Calculated properties

| compound | symmetry | case | functional | remark | result |
|---|---|---|---|---|---|
| Cs3AuGe4 | Pmmn, No. 59 | p-type carriers | r2SCAN + spin-orbit coupling | The undoped crystal's own electrons and holes change the coefficient by 10 μV/K or more up to 10¹⁸ per cm³ at 900 K, and the second set's often at heavier doping and lower temperature too. Those values hang on the gap, and on giving electrons and holes the same relaxation time. r2SCAN usually makes a gap too narrow. HSE06 gives these bands a gap of 1.24 eV | Seebeck coefficient at 900 K (doping 1e+18 per cm³) 512 μV/K; Seebeck coefficient at 900 K (doping 1e+19 per cm³) 535 μV/K; Seebeck coefficient at 900 K (doping 1e+20 per cm³) 342 μV/K; Seebeck coefficient at 900 K (doping 1e+21 per cm³) 155 μV/K |
| HoBi2O4Cl | P4/mmm | electrons | HSE06 hybrid DFT | - | Seebeck coefficient at 900 K (doping 1e+18 per cm³) -480 μV/K; Seebeck coefficient at 900 K (doping 1e+19 per cm³) -285 μV/K; Seebeck coefficient at 900 K (doping 1e+20 per cm³) -116 μV/K |
| malayaite (CaSnSiO5) | - | n-type conduction | HSE06 + spin-orbit coupling | - | Seebeck coefficient at 900 K (doping 1e+18 per cm³) -529 μV/K; Seebeck coefficient at 900 K (doping 1e+19 per cm³) -332 μV/K; Seebeck coefficient at 900 K (doping 1e+20 per cm³) -151 μV/K |
| CdCN2 | R-3m, No. 166 | p-type carriers | r2SCAN + spin-orbit coupling | - | Seebeck coefficient at 900 K (doping 1e+18 per cm³) 816 μV/K; Seebeck coefficient at 900 K (doping 1e+19 per cm³) 617 μV/K; Seebeck coefficient at 900 K (doping 1e+20 per cm³) 419 μV/K; Seebeck coefficient at 900 K (doping 1e+21 per cm³) 221 μV/K |
| KTlCl4 | I41/a, No. 88 | n-type conduction | HSE06 + spin-orbit coupling | - | Seebeck coefficient at 900 K (doping 1e+18 per cm³) -600 μV/K; Seebeck coefficient at 900 K (doping 1e+19 per cm³) -403 μV/K; Seebeck coefficient at 900 K (doping 1e+20 per cm³) -216 μV/K; Seebeck coefficient at 900 K (doping 1e+21 per cm³) -78 μV/K |
| CdZnTeSe | R3m, No. 160 | n-type conduction | HSE06 + spin-orbit coupling | - | Seebeck coefficient at 900 K (doping 1e+18 per cm³) -374 μV/K; Seebeck coefficient at 900 K (doping 1e+19 per cm³) -189 μV/K; Seebeck coefficient at 900 K (doping 1e+20 per cm³) -65 μV/K |
| C6H8Cl2N2O2Zn | Pc, No. 7 | p-type carriers | r2SCAN + spin-orbit coupling | The holes are so heavy that they may hop rather than move in bands, which the calculation assumes | Seebeck coefficient at 900 K (doping 1e+18 per cm³) 780 μV/K; Seebeck coefficient at 900 K (doping 1e+19 per cm³) 582 μV/K; Seebeck coefficient at 900 K (doping 1e+20 per cm³) 382 μV/K; Seebeck coefficient at 900 K (doping 1e+21 per cm³) 176 μV/K |
| ZnMo2O7 | P21, No. 4 | p-type carriers | r2SCAN + spin-orbit coupling | - | Seebeck coefficient at 900 K (doping 1e+18 per cm³) 838 μV/K; Seebeck coefficient at 900 K (doping 1e+19 per cm³) 639 μV/K; Seebeck coefficient at 900 K (doping 1e+20 per cm³) 441 μV/K; Seebeck coefficient at 900 K (doping 1e+21 per cm³) 243 μV/K |
| Mg6SeS5 | C2/m, No. 12 | n-type conduction | r2SCAN + spin-orbit coupling | - | Seebeck coefficient at 900 K (doping 1e+18 per cm³) -601 μV/K; Seebeck coefficient at 900 K (doping 1e+19 per cm³) -404 μV/K; Seebeck coefficient at 900 K (doping 1e+20 per cm³) -214 μV/K; Seebeck coefficient at 900 K (doping 1e+21 per cm³) -71 μV/K |
| Cu3AsSe2S2 | Fmm2, No. 42 | p-type carriers | r2SCAN + spin-orbit coupling | The undoped crystal's own electrons and holes change the coefficient by 10 μV/K or more up to 10²¹ per cm³ at 300 K, up to 10²¹ at 600 K and up to 10²¹ at 900 K, and the second set's often at heavier doping and lower temperature too. Those values hang on the overlap, and on giving electrons and holes the same relaxation time. r2SCAN can close a real gap | Seebeck coefficient at 900 K (doping 1e+18 per cm³) 50 μV/K; Seebeck coefficient at 900 K (doping 1e+19 per cm³) 51 μV/K; Seebeck coefficient at 900 K (doping 1e+20 per cm³) 55 μV/K; Seebeck coefficient at 900 K (doping 1e+21 per cm³) 79 μV/K |
| InAsSe | Pnma, No. 62 | n-type conduction | HSE06 + spin-orbit coupling | - | Seebeck coefficient at 900 K (doping 1e+18 per cm³) -517 μV/K; Seebeck coefficient at 900 K (doping 1e+19 per cm³) -322 μV/K; Seebeck coefficient at 900 K (doping 1e+20 per cm³) -148 μV/K |
| CaSi2B2O8 | P-1, No. 2 | n-type conduction | HSE06 + spin-orbit coupling | - | Seebeck coefficient at 900 K (doping 1e+18 per cm³) -658 μV/K; Seebeck coefficient at 900 K (doping 1e+19 per cm³) -460 μV/K; Seebeck coefficient at 900 K (doping 1e+20 per cm³) -270 μV/K; Seebeck coefficient at 900 K (doping 1e+21 per cm³) -113 μV/K |
| epsilon-Bi2O3 | - | n-type conduction | r2SCAN + spin-orbit coupling | - | Seebeck coefficient at 900 K (doping 1e+18 per cm³) -628 μV/K; Seebeck coefficient at 900 K (doping 1e+19 per cm³) -431 μV/K; Seebeck coefficient at 900 K (doping 1e+20 per cm³) -243 μV/K; Seebeck coefficient at 900 K (doping 1e+21 per cm³) -98 μV/K |
| Ba6ZrS8 | Fm-3m | holes | HSE06 + spin-orbit coupling | - | Seebeck coefficient at 900 K (doping 1e+18 per cm³) 795 μV/K; Seebeck coefficient at 900 K (doping 1e+19 per cm³) 596 μV/K; Seebeck coefficient at 900 K (doping 1e+20 per cm³) 398 μV/K; Seebeck coefficient at 900 K (doping 1e+21 per cm³) 203 μV/K |
| Na2UTeO7 | Ama2 | electrons | r2SCAN + spin-orbit coupling | The electrons are so heavy that they may hop rather than move in bands, which the calculation assumes | Seebeck coefficient at 900 K (doping 1e+18 per cm³) -830 μV/K; Seebeck coefficient at 900 K (doping 1e+19 per cm³) -634 μV/K; Seebeck coefficient at 900 K (doping 1e+20 per cm³) -435 μV/K; Seebeck coefficient at 900 K (doping 1e+21 per cm³) -236 μV/K |
| AlSiTe3 | P-31m | electrons | r2SCAN + spin-orbit coupling | - | Seebeck coefficient at 900 K (doping 1e+18 per cm³) -666 μV/K; Seebeck coefficient at 900 K (doping 1e+19 per cm³) -474 μV/K; Seebeck coefficient at 900 K (doping 1e+20 per cm³) -281 μV/K; Seebeck coefficient at 900 K (doping 1e+21 per cm³) -115 μV/K |
| elpasolite Cs2NaYF6 | Fm-3m | holes | HSE06 + spin-orbit coupling | The holes are so heavy that they may hop rather than move in bands, which the calculation assumes | Seebeck coefficient at 900 K (doping 1e+18 per cm³) 943 μV/K; Seebeck coefficient at 900 K (doping 1e+19 per cm³) 745 μV/K; Seebeck coefficient at 900 K (doping 1e+20 per cm³) 546 μV/K; Seebeck coefficient at 900 K (doping 1e+21 per cm³) 348 μV/K |
| BaCu2O2 | I41/amd, No. 141 | n-type conduction | r2SCAN + spin-orbit coupling | - | Seebeck coefficient at 900 K (doping 1e+18 per cm³) -524 μV/K; Seebeck coefficient at 900 K (doping 1e+19 per cm³) -328 μV/K; Seebeck coefficient at 900 K (doping 1e+20 per cm³) -149 μV/K |
| tetradymite-type Bi2Te2Se | R-3m | electrons | HSE06 + spin-orbit coupling | - | Seebeck coefficient at 900 K (doping 1e+18 per cm³) -34 μV/K; Seebeck coefficient at 900 K (doping 1e+19 per cm³) -98 μV/K; Seebeck coefficient at 900 K (doping 1e+20 per cm³) -120 μV/K |
| CaTi(BO3)2 | R-3, No. 148 | p-type carriers | HSE06 + spin-orbit coupling | - | Seebeck coefficient at 900 K (doping 1e+18 per cm³) 831 μV/K; Seebeck coefficient at 900 K (doping 1e+19 per cm³) 633 μV/K; Seebeck coefficient at 900 K (doping 1e+20 per cm³) 435 μV/K; Seebeck coefficient at 900 K (doping 1e+21 per cm³) 237 μV/K |
| Cu2MoS4 | P-42m, No. 111 | p-type carriers | HSE06 + spin-orbit coupling | - | Seebeck coefficient at 900 K (doping 1e+18 per cm³) 756 μV/K; Seebeck coefficient at 900 K (doping 1e+19 per cm³) 558 μV/K; Seebeck coefficient at 900 K (doping 1e+20 per cm³) 362 μV/K; Seebeck coefficient at 900 K (doping 1e+21 per cm³) 177 μV/K |
| Na6WP4 | P63mc, No. 186 | p-type carriers | r2SCAN + spin-orbit coupling | The undoped crystal's own electrons and holes change the coefficient by 10 μV/K or more up to 10¹⁸ per cm³ at 900 K, and the second set's often at heavier doping and lower temperature too. Those values hang on the gap, and on giving electrons and holes the same relaxation time. r2SCAN usually makes a gap too narrow. HSE06 gives these bands a gap of 1.80 eV | Seebeck coefficient at 900 K (doping 1e+18 per cm³) 769 μV/K; Seebeck coefficient at 900 K (doping 1e+19 per cm³) 613 μV/K; Seebeck coefficient at 900 K (doping 1e+20 per cm³) 415 μV/K; Seebeck coefficient at 900 K (doping 1e+21 per cm³) 219 μV/K |
| Li2O2 | P-6m2, No. 187 | n-type conduction | HSE06 + spin-orbit coupling | - | Seebeck coefficient at 900 K (doping 1e+18 per cm³) -710 μV/K; Seebeck coefficient at 900 K (doping 1e+19 per cm³) -512 μV/K; Seebeck coefficient at 900 K (doping 1e+20 per cm³) -318 μV/K; Seebeck coefficient at 900 K (doping 1e+21 per cm³) -151 μV/K |
| TiO2-II | - | n-type conduction | HSE06 + spin-orbit coupling | - | Seebeck coefficient at 900 K (doping 1e+18 per cm³) -899 μV/K; Seebeck coefficient at 900 K (doping 1e+19 per cm³) -701 μV/K; Seebeck coefficient at 900 K (doping 1e+20 per cm³) -503 μV/K; Seebeck coefficient at 900 K (doping 1e+21 per cm³) -306 μV/K |